Simulation summary

1. Ag (space group Fm-3m), Li on Ag's site: RPBE on r2SCAN geometries (remark: not checked against measurements) dissolution energy of Li, referenced to bulk Li -0.58 eV
2. interstitial La atom in low-density a-SiO2, in charge state +1, EF = (E_VBM + E_CBM)/2, averaged over the most favourable site per cell: r2SCAN meta-GGA (remark: not checked against measurements; the glass is a bond-switching model) dissolution energy relative to bulk La -1.33 eV, formation energy with μ_La set to the energy of an isolated La atom -5.26 eV